DFT results

- NiCuP2 [P-3m1]: r2SCAN ΔHf -0.2 eV per atom
- ordered Mg0.5Cd0.25Zn0.25O [R-3m], +2% [0001] uniaxial strain: PBEsol strain averaged over the two transverse directions -0.496 %
- Co2TaSi2 [Fmmm]: SCAN electronic density of states near the Fermi level (within about 0.4 eV) 0.442 states/eV per atom
- AuTa2Zr2 [I4/mmm]: r2SCAN crystallographic density Dx 12.54 g/cm³, average nearest-neighbour interatomic distance 2.914 Å, lattice parameter along the a axis 3.382 Å, length of lattice vector c 17.16 Å, mean Au-site bond distance (CN = 8) 2.975 Å
- ZrTi2Sr3O9 [P-3m1], (0001) biaxial strain, ε = -1.2%: GW (G0W0 from HSE06) computed band gap 4.2 eV
- Sn2VS3Se3 [R3], (0001) biaxial strain, ε = -1.2%: PBEsol+DMFT largest long-lived d-shell local moment in the paramagnetic state 0.423 μ_B, highest instantaneous on-site magnetic moment of the d electrons 1.835 μ_B, mass enhancement factor 1.295
- ordered Zr2CTe0.5Se0.5 [P-6m2]: PBEsol elastic stiffness constant C33 293.0 GPa, elastic stiffness constant C44 130.8 GPa, Poisson's ratio (Voigt–Reuss–Hill average) 0.221, longitudinal sound velocity vl (polycrystalline) 6.385 km/s, aggregate shear-wave velocity VS 3.821 km/s, θD from elastic constants 491.6 K
- Zr3SiO [Cmcm]: HSE06 (remark: without LO-TO splitting) top zone-centre optical mode 450 1/cm
- MoKCs2BrF5 [I4mm], (001) biaxial strain, ε = +3%: LDA max. atomic spin moment ms 2.517 μ_B
- Al2V3HfC2 [P3m1]: r2SCAN+SOC electronic density of states near the Fermi level (within about 0.2 eV) 0.504 states/eV per atom
- MoCs2OF5 [I4mm]: BEEF-vdW average volume per atom 23 A^3/atom
- CaZn2SiAs [I4mm]: PBEsol ΔHf -0.4 eV per atom